Computed values

When orthorhombic MoF6 is calculated with rev-vdW-DF2 (remark: has imaginary modes), the maximum phonon frequency without LO-TO splitting is 746 cm^-1, the zero-point vibrational energy (ZPVE) is 0.057 eV atom⁻¹ and the lattice vibrational entropy at T = 298 K per mol of formula units is 205.2 J/(mol K). We ran r²SCAN on r²SCAN+rVV10 geometries on a surface Co atom (bonded to 9 Co, and to As of the adsorbate; level with the adsorbate-free surface's top heavy atom; one of 2 alike) beside reacted AsH3 (split into As (on Co) and 3 × H (on Co)) on clean Co(0001) surface (surface coverage 1.19 nm⁻²) (remark: other products may be lower) and found that its initial-state Bader charge of Co (no core hole) is -0.04 e, its Bader charge on Co in the core-hole state, including the charge of the hole is -0.14 e, its local spin moment m_s(Co) in the ground state is 1.67 μB and its local spin moment of Co in the presence of the core hole is 0.35 μB. When the gas-phase reaction BH2(NMe2) → BH + HNMe2 is calculated with CCSD(T)//PBE0-D3(BJ) (remark: not checked against measurements), the enthalpy change of the reaction at 298 K is 494.0 kJ/mol. We ran transition-state theory on HSE06-D3(BJ)//r²SCAN+rVV10 on the reaction O-AlMe2* + O3 → O-AlMe(OOOMe)* (oxidant's insertion; following O-H* + AlMe3 → O-AlMe2* + CH4; the grafted Al is bonded to one O and one OH of the surface) on hydroxylated α-Al2O3(0001) with 15.3 bridging OH/nm² (1.37 nm² supercell) (remark: not checked against measurements; a barrierless path may exist; a lower path may exist; a spin crossing wasn't calculated; its electronic state is in doubt; one determinant describes ozone poorly; the surface has already gained unpaired spins) and found that its lg(k/s⁻¹), adsorbed state → TS, at 100 °C is 7.8, its lg(k/s⁻¹), adsorbed state → TS, at 200 °C is 8.6, its lg(k/s⁻¹), adsorbed state → TS, at 300 °C is 9.2 and its lg(k/s⁻¹), adsorbed state → TS, at 400 °C is 9.6. We ran HSE06-D3//r²SCAN+rVV10 on ZnEt2 adsorbed on fluorinated monoclinic HfO2(-111), with 18.3 F per nm² (coverage 0.76 per nm², intact) (remark: not checked against measurements; the surface is metastable, as it has a lower form; a bond of the surface opens) and found that its adsorption energy, defined as E(adsorbate/surface) − E(surface) − E(free adsorbate) is -0.73 eV. We ran r²SCAN+rVV10 on Mo(CO)6 on the fully Si–CH3 terminated Si(111) surface (intact molecule, surface coverage 0.87 nm^-2) and found that its surface deformation energy is 0.00 eV, its adsorbate strain energy (distortion/interaction analysis) is 0.00 eV, its interaction energy between the distorted adsorbate and distorted surface is -0.34 eV and its nonlocal vdW term of the adsorption energy is -0.27 eV. When the Σ33 (714)[11-2] symmetric tilt grain boundary in CsCl-type NiAl is calculated with LAK + Landauer transport (remark: the same calculation in r2SCAN missed its lab check on pure metals' clean boundaries), the specific resistance is 0.714 fΩ m², the average probability of electron reflection is 42.2 % and the conductance per area from the Landauer formula is 0.5913 ×10¹⁵ S/m². When the Si-terminated C49-TiSi2(021) slab (cell edges a < c < b) with adsorbed TiCl2 is calculated with rev-vdW-DF2, the net Bader charge of the adsorbate is 0.22 e, the adsorption-induced work function shift Δφ for a surface area of 1.36 nm² per adsorbate is 0.23 eV and the largest harmonic frequency of the adsorbed species is 401 cm^-1. We ran r²SCAN on an In atom (bonded to 5 O; 3.38 Å from the defect) at interstitial H (charge +1; as a hydroxyl; nearest metals Zn at 2.5 Å, Zn at 2.5 Å, In at 2.8 Å, In at 2.8 Å and Ga at 2.9 Å) in amorphous InGaZnO4 of low density (5.24 g/cm³) (remark: such values missed their lab check, which had only other elements; a learned potential made the glass; includes a lasting rearrangement of the glass; the sign means little, as η is near 1) and found that its ¹¹⁵In nuclear quadrupole coupling constant (C_Q) is -200 MHz and its electric field gradient asymmetry parameter is 0.93. When the reaction O-H* + HfI4 → O-HfI3* + HI at a full inhibitor layer of acetic acid (bound by AcOH + OH* → C2H3O2* + H2O; 3.4 per nm²) on amorphous SiO2 surface with an OH density of 4.1 nm⁻² (10 Pa gas pressure, 1.45 nm² cell) is calculated with transition-state theory on rev-vdW-DF2//r²SCAN+rVV10 (remark: not checked against measurements; one patch of a glass that a learned potential made; the slab has a lower form; with estimated vibrations), the Arrhenius activation energy for desorption of the gaseous product at 250 °C is 0.28 eV and the log10 of the desorption rate constant of the gaseous product in s⁻¹ at 250 °C is 12.5. When a non-defective In–O linkage near the a-SiO2/a-InGaZnO4 heterointerface (model 2) (0.2 Å into the amorphous SiO2 from interface 2, total charge 0, reaction: In-O + H2 → In-H + H-O) is calculated with RPBE (remark: one path at one site in one model; may include a change elsewhere in the stack; not checked against measurements), the E_TS − E_IS is 1.21 eV, the E_a,rev is 0.27 eV and the reaction energy is 0.94 eV. When gold diffusion via vacancies in TiN in Fm-3m, cubic (substituting for N, as a complex with a vacant N site) is calculated with optB86b-vdW on r²SCAN geometries (remark: the same calculation in r2SCAN missed its lab check), the activation energy of diffusion at a fixed vacancy concentration is 3.40 eV. When gaseous PtO2 (name: platinum dioxide) is calculated with binary-encounter-Bethe (BEB) theory on Hartree-Fock orbitals with an ωB97M-V threshold (remark: not checked against measurements; its ionization threshold is unsure; Hartree-Fock's electronic state may differ from DFT's), the Maxwellian EII rate coefficient at kT_e = 2 eV is 6e-17 m³/s, the Maxwellian EII rate coefficient at kT_e = 3 eV is 6.7e-16 m³/s, the Maxwellian EII rate coefficient at kT_e = 5 eV is 5.7e-15 m³/s and the Maxwellian EII rate coefficient at kT_e = 10 eV is 3.7e-14 m³/s. We ran r²SCAN on interstitial C at the asymmetric 22° grain boundary (10 -9 -1 7)/(5 -11 6 7) in hcp Ru (site ranked 3 of 101 from the most stable by a learned potential, 0.84 solute atoms per nm²) and found that its shortest C-Ru contact is 1.95 Å, its net atomic charge of the C solute from Bader analysis is -0.78 e and its Voronoi volume of the C solute is 9.9 Å3. When the (31-40) 180° domain wall in wurtzite AlN (kinked IDB*, kink spacing 3½ cells, migrating by kink motion, +4% biaxial strain perpendicular to the polar axis) is calculated with HSE06 on r²SCAN+rVV10 geometries (remark: not checked against measurements; small changes of the gap are unreliable), the calculated band gap (of a single domain, on the supercell's k-mesh) is 4.79 eV, the calculated band gap (with the walls, on the supercell's k-mesh) is 4.70 eV, the VBM shift relative to a single domain is 0.07 eV and the conduction band edge energy referenced to the single-domain conduction band edge is -0.03 eV. When near-interfacial V_O defect with one Cl atom added, a-HfO2 on a-In2O3 (a-HfO2 side of interface 1, d = 5.4 Å) is calculated with HISS (remark: one site in one model; shallow levels aren't counted), the charge state stable throughout the band gap of amorphous In2O3 is 1 e.